Calculated properties

LuGdO3 [P3m1] by MACE-MPA-0 (machine-learned potential) → bulk modulus 152 GPa
Al3PAsSb [P3m1] by DFT-PBEsol → bulk modulus 68 GPa